DFT results

We ran r²SCAN+rVV10 on the reaction Ta-N + H2S → Ta-SH + H-N of one molecule with one Ta-N bond in vitreous Ta$_{3}$N$_{5}$ (after reaction at one 2.06 Å bond chosen for a low-lying TS, a site with 6 N neighbors on the attacked Ta and 3 Ta on the leaving N, at 100° and 144° to the bond) (remark: a learned potential made the glass; other bonds change too; the molecule falls apart with no barrier; the search may have missed a lower form) and found that its distance of the departing nitrogen atom from the attacked tantalum atom is 3.20 angstrom, its internuclear distance r between the attacked tantalum and the sulfur of the attacking molecule is 2.66 angstrom, its distance of the transferred hydrogen atom from the molecule's sulfur atom is 2.35 angstrom and its leaving N–transferred H separation is 1.03 angstrom.